Calculated properties

| crystal | symmetry | system | method | remark | result |
|---|---|---|---|---|---|
| Ru(0001), with a quarter layer of O in hcp hollows (2×2) | - | C atom (bonded to H and 2 C, and to Ru of the surface; one of 2 alike) of intact adsorbed Pt(MeCp)Me3, coverage 0.99 per nm² | PBEsol ΔSCF on r2SCAN+rVV10 geometries | not checked against measurements; partly dissociated, with a bond stretched by over 18% | core-level C 1s binding-energy shift (relative to C bonded to H, 2 C and Pt in gaseous Pt(MeCp)Me3, a mean over 2 such atoms, after adding the adsorbate-free surface's work function) -1.38 eV |
| Si<sub>2</sub>H<sub>6</sub>* → SiH<sub>3</sub>SiH<sub>2</sub>* + H* on Rh(211) precovered with 5.6 Cl/nm² | - | surface cell area 1.07 nm² | harmonic transition-state theory on RPBE//rev-vdW-DF2 | an adsorbed state may be short-lived; only a state on top of the layer, and a chemisorbed one may have been missed; it may split as it lands; the saddle has no imaginary mode on a rigid slab; the saddle is mainly another motion than the bond's breaking; the reactant is unbound in this method, so this means little | log10(k<sub>f</sub>/s⁻¹) at 200 °C 9.0; log10(k<sub>f</sub>/s⁻¹) at 300 °C 9.5; log10(k<sub>f</sub>/s⁻¹) at 400 °C 9.8 |
| 4-layer GaSe with AbbA CaaC AbbA BaaB stacking | - | site letters run upward through the stack, cations lowercase and anions uppercase | optB86b-vdW | not checked against measurements | V_2 − V_1 (mean electrostatic potential at each layer's atoms, layers numbered from the bottom) 36.5 mV; V_3 − V_2 (mean electrostatic potential at each layer's atoms, layers numbered from the bottom) -25.1 mV; V_4 − V_3 (mean electrostatic potential at each layer's atoms, layers numbered from the bottom) -11.0 mV |
| *Ti(CH<sub>3</sub>)Cl<sub>3</sub> decomposition to *TiCl<sub>3</sub> + *CH<sub>3</sub> over the Al-terminated (110) facet of Al<sub>3</sub>Ti already covered by 17.9 Ti adatoms per nm² | - | surface cell area 1.4 nm² | rev-vdW-DF2 | this method missed its lab check on clean surfaces' barriers; the saddle has no imaginary mode on a rigid slab; the surface itself rearranges | transition-state energy relative to the gas-phase reactant -6.08 eV |
| a free-standing (100) film of 6 cation layers cut from β (C2/m) Ga2O3 | - | indexed on a 12.2 × 3.0 × 5.8 Å cell, 2×1 cell, bare, doped with 2 Zn for Ga and 1 O vacancy per 35 Å² cell, dopants in the middle layers | r2SCAN+rVV10 | not checked against measurements | average change in bond vectors upon doping, cation layer 1 counted inward from the surface, mean over both sides 0.01 Å; average change in bond vectors upon doping, cation layer 2 counted inward from the surface, mean over both sides 0.03 Å; average change in bond vectors upon doping, cation layer 3 counted inward from the surface, mean over both sides 0.32 Å |
| a-InGaZnO<sub>4</sub> surface at a coverage of 6.9 OH/nm² | - | band of the rock of CH3 bonded to C (mixed with the C-C stretch of CH3 bonded to C; the highest in wavenumber of 3 such; one mode per cell) at the reacting site before the step O-SiH2(NHtBu)* + H2O → O-SiH2(OH)* + tBuNH2 (earlier: SiH2(NHtBu)2 binds at O-H and loses NHtBu as tBuNH2), cell area 1.2 nm² | rev-vdW-DF2 | not checked against measurements; one small patch, and a learned potential made the glass | IR band intensity per simulation cell (electric field along the surface normal) 0.1 km/mol |
| low-k organosilicate glass (SiCOH) with a 1:1 CH3:Si ratio (Si<sub>22</sub>C<sub>22</sub>O<sub>33</sub>H<sub>66</sub> supercell) | - | one Kr atom, lowest-energy interstitial site of one cell, centre 2.14 Å from the nearest pristine host atom, shortest contact with the host Kr···H 2.91 Å, static configuration | r2SCAN+rVV10 | the glass is a bond-switching model | guest harm. vib. freq. (highest, glass fixed) 50 cm⁻¹; 2nd highest harmonic vibrational wavenumber of the guest in the rigid glass 50 cm⁻¹; 3rd highest guest harmonic frequency in the frozen-host approximation 20 cm⁻¹ |
| TiO<sub>2</sub> (anatase, 16 f.u.) with Lu on 1 of the Ti sites and F on 1 of the O sites | - | most stable configuration found, stress-free, Pm symmetry | HSE06 on r2SCAN+rVV10 geometries | not checked against measurements; 4f levels left out | calculated band gap 3.72 eV |
| Ta | Im-3m | randomly distributed Ni_Ta substitutional defects, 3.0 for every 100 atomic sites of the perfect crystal | PBEsol | - | typical spacing from one nickel atom to the closest other nickel atom 4.70 Å; typical distance d(Ni–Ta) to the closest Ta atom 2.77 Å; typical spacing from one tantalum atom to the closest other tantalum atom 2.81 Å |
| wurtzite GaN | - | Zn<sub>Ga</sub>-Li<sub>Ga</sub> complex, energetically preferred configuration in each charge state | r2SCAN | not checked against measurements | lowest principal elastic dipole moment at charge -1 and E<sub>F</sub> = E<sub>v</sub> (positive sign: defect expands the lattice) 1.1 eV; elastic dipole tensor, middle principal component, q = -1, E<sub>F</sub> at VBM, positive if the defect expands the lattice 4.6 eV; maximum principal elastic dipole, charge -1, E<sub>F</sub> − E<sub>VBM</sub> = 0 (positive for expansion) 5.7 eV |
| 4H-SiC | P63mc | Mg on Si's site next to P on C's site, 4H polytype, charge 0, Cs but nearly C3v symmetry, local vibrational mode: the highest of 4, mostly of atoms other than the defect's Mg | HSE06 at r2SCAN's lattice | may lie within the host's longitudinal optical band | ω<sub>harm</sub> 978 cm⁻¹ |
| reaction TaH2(NH3)Cp2* → TaH2Cp2* + NH3* on N-terminated ε-TaN(10-11) | - | - | optB88-vdW//rev-vdW-DF2 | the same calculation in rev-vdW-DF2 missed its lab check; an adsorbate's ring lies on the surface, and has nearly left its metal | activation barrier relative to the adsorbed reactant 0.68 eV |
| bimolecular gas-phase abstraction step H + Si(CH<sub>3</sub>)<sub>4</sub> → Si(CH<sub>2</sub>)(CH<sub>3</sub>)<sub>3</sub> + H<sub>2</sub> | - | - | PBE0-D3(BJ)//ωB97X-D3(BJ) | the same calculation in ωB97M-V missed its lab check on activation energies | activation enthalpy at 298 K relative to the separated reactants on the doublet surface 24.4 kJ mol⁻¹ |
| Si-Si bond cleavage in Si(OH)<sub>3</sub>-SiF<sub>3</sub> (a cluster model of silicon) by F⁻ in aqueous solution | - | 3 additional explicit water molecules, 1 M etchant, associative mechanism | r2SCAN-D4/SMD//B3LYP-D4 | this method missed its lab check | ΔG(separated reactants → product complex) at 25 °C -95.8 kJ mol⁻¹ |
| CoSi<sub>2</sub> thermal ALD recipe (first pulse: Co(acac)2, second pulse: SiH<sub>4</sub>, substrate: Co/Si-terminated CoSi<sub>2</sub>(110)) | - | doses: 10 Pa for 2 s then 100 Pa for 10 s, with 5 s purges, acac: acetylacetonate | a mean-field microkinetic model on r2SCAN+rVV10//rev-vdW-DF2 (worse than guessing on published processes) | this model missed its lab check; the model has no sink for the precursor's carbon, so any that stays limits growth; the precursor may be bound too weakly, as this method favours another spin; no growth of CoSi2, with solid SiC favoured; that may be false, as this functional puts deposition too far uphill | net Co growth per cycle at 100 °C 0.00 atoms/nm²; net Si growth per cycle at 100 °C 0.00 atoms/nm²; net Co growth per cycle at 200 °C 0.00 atoms/nm²; net Si growth per cycle at 200 °C 0.00 atoms/nm²; net Co growth per cycle at 300 °C 0.00 atoms/nm²; net Si growth per cycle at 300 °C 0.00 atoms/nm² |
| CH<sub>3</sub>N(CH<sub>3</sub>)CH<sub>2</sub>CH<sub>2</sub>* → N(CH<sub>3</sub>)<sub>2</sub>* + C<sub>2</sub>H<sub>4</sub>* on Al-terminated Ni<sub>2</sub>Al<sub>3</sub>(10-11) | - | - | optB88-vdW//rev-vdW-DF2 | not checked against measurements | reaction energy at infinite separation of the adsorbed species -0.88 eV |
| the reaction IrCp(CO)2(g) → Ir(s) + 5/2 C2H2(g) + 2 CO(g) | - | - | RPBE//rev-vdW-DF2 | this method missed its lab check, putting depositions too far uphill | reaction energy (electronic) 6.08 eV; ΔG<sub>rxn</sub> (200 °C, each gas at 1 bar) 3.13 eV; ΔG<sub>rxn</sub> (300 °C, each gas at 1 bar) 2.58 eV; ΔG<sub>rxn</sub> (400 °C, each gas at 1 bar) 2.04 eV |
| amorphous Ga-Zn-O with Ga:Zn = 1:5 | - | Zn atom (bonded to 4 O; 3.81 Å from the defect) at an O vacancy holding one H (charge -1; as H on metal; the missing O was bonded to 4 Zn; nearest metals Zn at 1.6 Å, Zn at 1.7 Å, Zn at 1.7 Å, Zn at 2.2 Å and Zn at 3.5 Å) | r2SCAN | such values missed their lab check; a learned potential made the glass; metals trap two of the electrons, and in HSE06 such forms are almost never as stable as charge +1 | ⁶⁷Zn C_Q -32.9 MHz; asymmetry parameter of the nuclear quadrupole interaction 0.84 |
| Ga dangling bond (backed by two As and one O) with Mg in place of the Ga near the interface of Al2O3 on cation-terminated In0.5Ga0.5As(001) | - | depth 0.3 Å in In<sub>0.5</sub>Ga<sub>0.5</sub>As from interface 2, between its lower cation-terminated (001) face and Al<sub>2</sub>O<sub>3</sub> | HSE06 | one site in one model; the defect moves or rebonds away from this site | net magnetic moment (spin only) in charge state 0 0.00 μ_B; shortest bond distance from the Mg atom, to a neighbouring O, charge state 0 1.941 Å; atomic charge of Mg in the intrinsic atomic orbital basis, charge state 0 1.55 e |
| BN | F-43m, cubic | Zn substitutional on B, net spin 1 μB at charge 0 and 0 μB at charge -1 | HISS | - | generalized coordinate change ΔQ, charge states 0/-1 0.57 amu^½ Å; maximum atomic displacement between charge states 0 and -1 0.05 Å |
| zircon-type HfSiO<sub>4</sub> | - | Si<sub>Hf</sub>-Al<sub>Si</sub> complex, charge -2, C1 symmetry, local vibrational mode: the 2nd highest of 2, mainly a stretch of O-Al, in a phonon gap | HSE06 at r2SCAN's lattice | its lab check passed, but had no case like this | ω<sub>harm</sub> 816 cm⁻¹ |
| a shorted capacitor of polar (Pca21) Hf0.5Zr0.5O2 (001) between ZrN(001) electrodes | - | 8 cation planes thick, ordered alloy, rock-salt ZrN strained to fit the film, abrupt single-domain model, polarization counted from cubic fluorite, at the interface that the polarization points toward | r2SCAN+rVV10 | not checked against measurements | number of contacts from film Hf to electrode Zr, normalized by interface area 15.1 per nm²; min. contact length (film Hf to electrode Zr) 3.22 Å; mean contact distance d(Hf_film–Zr_electrode) 3.51 Å |
| Mg substituting for Ga near the Si<sub>3</sub>N<sub>4</sub>/GaN interfaces on both polar faces | - | distance from interface 1 5.9 Å, within GaN, (0001) Ga-face in contact with Si<sub>3</sub>N<sub>4</sub> | r2SCAN | one site in one model; shallow levels aren't counted | defect charge q stable over the whole GaN bandgap -1 e |
| reaction Ru(EtCp)2* → Ru(EtCp)* + (EtCp)* on Al-terminated RuAl(100) precovered with 13.6 H per nm² | - | surface cell area 1.61 nm² | RPBE//rev-vdW-DF2 | DFT didn't follow the whole path | activation barrier relative to the adsorbed reactant 1.56 eV |